harmonic transition-state theory on rev-vdW-DF2 predicts that the reaction CH3OH* → CH3O* + H* on Mo(110) precovered with 8.9 Cl per nm² (1.12 nm² cell) (remark: this method missed its lab check on clean surfaces' barriers; the layer rearranges into a higher form than its reference, and a lower one may exist) has a log10 of the reverse rate coefficient in s⁻¹ per surface site at 300 °C, for unit coverages of the reacting species of 1.1.